First-principles data

TASK predicts that a near-interface V_O–H complex for SiO2 on Si0.75Ge0.25(001) pseudomorphically strained to Si (0.4 Å into the a-SiO2 from interface 1) (remark: one site in one model; shallow levels aren't counted; its depth differs with its charge) has a thermodynamically stable charge state for E_F at the Si0.75Ge0.25 valence band maximum of 1 e and an equilibrium charge state with E_F at the conduction band edge of Si0.75Ge0.25 of 0.00 e.
optB86b-vdW on r2SCAN geometries gives Zr diffusion via vacancies in Ni2Al3 [No. 164] (Al-site species + V_Al pair, chemical-potential range cut off by elemental precipitation or spontaneous vacancies, stability against other compounds not imposed) (remark: the same calculation in r2SCAN missed its lab check; an upper bound; diffusion in real samples may be far faster) an E_a for diffusion, equilibrium c_v, Ni-rich of 2.35 eV and an E_a for diffusion, equilibrium c_v, Al-rich of 3.38 eV.
DFT (r2SCAN) predicts that an O atom (bonded to 1 In and 2 Ga; 2.63 Å from the defect) at interstitial H (charge -1; as a hydroxyl; nearest metals Ga at 2.5 Å, Ga at 2.6 Å, In at 2.8 Å, In at 3.0 Å and In at 3.1 Å) in amorphous indium-gallium oxide (1:2 In:Ga) (remark: such values missed their lab check; a learned potential made the glass; metals trap two of the electrons, and in HSE06 such forms are almost never as stable as charge +1; includes a lasting rearrangement of the glass) has a ¹⁷O quadrupolar coupling constant C_Q of 5.45 MHz and a η (EFG) of 0.49.
DFT (r2SCAN) gives the As_B-C_As associate in c-BAs (net charge -1 e) (remark: such values missed their lab check; one k-point can split like atoms by about 0.3 eV) an initial-state shift in As 3d core-electron binding energy (ΔCEBE) from its perfect-crystal value, for a single atom 1.1 Å from the defect center of -0.24 eV, an initial-state shift in As 3d core-electron binding energy (ΔCEBE) from its perfect-crystal value, for a single atom 3.1 Å from the defect center of -0.02 eV, a ΔE_B(As 3d) relative to the perfect crystal (initial state, mean of 2 atoms 3.2 Å from the defect centre) of -0.39 eV, a ΔE_B(As 3d) relative to the perfect crystal (initial state, mean of 3 atoms 3.3 Å from the defect centre) of -0.40 eV, a ΔE_B(As 3d) relative to the perfect crystal (initial state, mean of 2 atoms 3.4 Å from the defect centre) of -0.40 eV and a mean As 3d BE shift vs. defect-free bulk in the initial-state approximation (2 atoms 3.9 Å from the defect centre, lower-valued of 2 groups at this distance) of -0.54 eV.